* monoclinic HfO2, Al dopant on a Hf site, charge +1, spin 1, about C1 symmetry, nucleus: Hf with 7 O at 2.03 to 2.25 Å, 2.25 Å from the atom with the most spin: HSE06 (remark: a lower, rearranged state exists; the isotropic part lacks core polarization) isotropic ¹⁷⁷Hf hyperfine coupling a -15.0 MHz, axial ¹⁷⁷Hf hyperfine coupling b (A∥ = a + 2b) -0.54 MHz